{"formula": "NiCp(NO) adsorbed on Ni/Si-terminated NiSi(111) precovered with 5.2 CH3 per nm²", "case": "1.16 nm² cell", "xc": "rev-vdW-DF2", "remark": "the layer rearranges into a higher form than its reference, and a lower one may exist; an adsorbed state may be short-lived", "d(Ni_ads–Si_surf), shortest [angstrom]": 2.34, "d(N_ads–Si_surf), shortest [angstrom]": 1.83, "d(N_ads–Ni_surf), shortest [angstrom]": 2.12, "d(O_ads–Si_surf), shortest [angstrom]": 1.77, "largest Ni-C bond length inside the adsorbate [angstrom]": 2.24, "maximum C–C bond distance in the adsorbate [angstrom]": 1.44}
{"formula": "MgAl2O4", "sg": "Fd-3m", "case": "spinel structure, in tension along [110], other stresses relaxed", "xc": "r2SCAN meta-GGA", "ε_trans along [001] at ε_axial = +1% [%]": -0.6, "ε_trans along [001] at ε_axial = +2.5% [%]": -1.5, "ε_trans along [001] at ε_axial = +5% [%]": -3.2, "ε_trans along [001] at ε_axial = +7.5% [%]": -5.0, "ε_trans along [001] at ε_axial = +10% [%]": -6.9, "ε_trans along [001] at ε_axial = +12.5% [%]": -9.2}
{"formula": "α-cristobalite SiO2(101) with a single-silanol density of 4.9 nm⁻²", "case": "band of the Hf-N stretch of N bonded to two C and Hf (mixed with the rock of CH3 bonded to N; symmetric N-C stretch of CH3 bonded to N; the higher in wavenumber of 2 such; one mode per cell) at the reacting site after the step O-H* + HfCp(NMe2)3 → O-Hf(C5H5)(NMe2)2* + HNMe2, 1.6 nm² cell", "xc": "rev-vdW-DF2", "remark": "the product may have lower forms", "mean length of the bonds involved in the stretch [angstrom]": 2.021}
{"formula": "metathesis reaction Ru(CH3)Cl3 + Al(CH3)3 → Ru(CH3)2Cl2 + Al(CH3)2Cl in the gas phase", "xc": "r²SCAN-D4//ωB97X-D3(BJ)", "remark": "not checked against measurements; a ground state's spin is unsure", "enthalpy change from reactants to products at 298 K [kJ mol⁻¹]": -126.7}
{"formula": "zinc blende AlN with Sr on 25% of the cation sites and Ge on 25% of the cation sites", "case": "stress-free, one quasi-random Al24Sr12Ge12N48 cell", "xc": "HSE06 on r²SCAN+rVV10 geometries", "remark": "not checked against measurements", "relative energy (wurtzite phase = 0) [meV per formula unit]": 128.9}
{"formula": "o-ZrO2 (Pca2₁, polar)", "case": "clamped to the polar phase's (101) plane at +2% biaxial strain, in its own lowest orientation", "xc": "r²SCAN+rVV10", "volume per cation [Å³]": 34.68, "mean of the two in-plane normal stresses (positive in tension) [GPa]": 6.6}
{"formula": "B at the Σ11 (332)[1-10] symmetric tilt grain boundary in bcc W", "case": "1.06 solute atoms per nm²", "xc": "DFT (PBEsol)", "remark": "the same calculation in r2SCAN missed its lab check", "E_seg at the most stable site (reference: most stable site in bulk W, negative = bound) [eV]": -2.93}
{"formula": "polar orthorhombic (Pca21) HfO2 with Y on 6.25% of the cation sites and Nb on 6.25% of the cation sites", "case": "clamped to the polar phase's (001) plane at 0% biaxial strain, in its own lowest orientation, one quasi-random Hf28Y2Nb2O64 cell", "xc": "r2SCAN meta-GGA", "remark": "not checked against measurements", "theoretical band gap Eg (counting any defect levels) [eV]": 3.55}
{"formula": "amorphous In-Ga-Zn oxide (In:Ga:Zn = 5:1:3)", "case": "Zn atom (neighbours O at 1.99, 2.03, 2.04 and 2.21 Å; H at 1.66 Å; nearest metal In at 2.99 Å; 1.66 Å from the defect) at an O vacancy holding one H (charge -1; as H on metal; the missing O was bonded to 3 In and 1 Zn; nearest metals In at 1.6 Å, In at 2.0 Å, Zn at 2.1 Å, In at 2.7 Å and In at 3.4 Å)", "xc": "HSE06 on r²SCAN geometries", "remark": "such values missed their lab check; a learned potential made the glass; it may ionize in a larger cell; metals trap two of the electrons, and in HSE06 such forms are almost never as stable as charge +1", "⁶⁷Zn quadrupolar coupling constant C_Q [MHz]": 13.1, "ηQ": 0.43}
{"formula": "sapphire (alumina)", "case": "fluorine-on-oxygen substitution paired with a zinc-on-aluminum substitution, charge -1, spin 1/2, about C1 symmetry, nucleus: F with 2 Al at 1.75 to 2.10 Å and 1 Zn at 2.06 Å, part of the defect, 2.06 Å from the atom with the most spin", "xc": "r²SCAN on HSE06 geometries", "remark": "this charge is never the stable one", "spin-up minus spin-down electron count in the atom's Voronoi cell [electrons]": 0.151}
{"formula": "rutile germanium dioxide", "case": "lanthanum-on-germanium substitution", "xc": "r2SCAN meta-GGA", "Bader charge on La for defect charge state q = 0 [e]": 2.17, "Bader charge on La for defect charge state q = -1 [e]": 2.13}
{"formula": "4H-silicon carbide", "case": "titanium-on-carbon substitution, 4H polytype, hexagonal (h) C site, charge +1, 1 unpaired electron, Ti relaxed off the site, like an interstitial beside a vacancy, no free-carrier scattering, 1e20 defects/cm³, averaged over directions", "xc": "r²SCAN + T-matrix and Boltzmann transport", "remark": "this method missed its lab check on dopants that give free carriers; the defect's scattering is probably a little low; leaves out scattering by the defect's spin or reorientation", "relative lowering of the 300 K lattice thermal conductivity [%]": 63, "increase in thermal resistivity at 300 K [m K/kW]": 3.9}